Simulation summary

With r2SCAN+SOC, we obtain for Ti8CuRuRh2 [#139] a ΔE$_{f}$ of -0.5 eV/atom.

With DFT-r2SCAN, we obtain for NbIrCo2 [P4/mmm] (-1.6% biaxial strain in the (110) plane) a room-temperature resistivity of 10 μΩ-cm.

With DFT (LDA), we obtain for tetragonal AgHg$_{2}$GaSe$_{4}$ [I-42m] a ΔE$_{f}$ of -0.3 eV/atom.

Calculations on Sc3AgGa2 [P4/mmm] with DFT-HSE06 yield a lowest ω$_{opt}$(Γ) (< 0 if imaginary) of 84.53 cm-1.

Calculations on trigonal Sn$_{2}$ZrS$_{3}$Se$_{3}$ [P3m1] (at a pressure of 2 GPa) with BEEF-vdW yield a volume of 24 A^3/atom.

With optB88-vdW, we obtain for cubic IrZnCuGa [F-43m] a volume of 14 A^3/atom.

Calculations on monoclinic Ni$_{5}$PtB$_{6}$ [Cm] with DFT-PBEsol yield a ΔE$_{f}$ of -0.1 eV/atom.

With DFT-r2SCAN, we obtain for cubic NbNiGe [F-43m] an electronic density of states near the Fermi level (within about 0.2 eV) of 0.904 states/eV per atom, an average electron speed at the Fermi level of 3.094 10⁵ m/s, a directionally averaged bare plasma frequency of 4.141 eV and a ρ × λ (directional average) of 9.729 10⁻¹⁶ Ω m².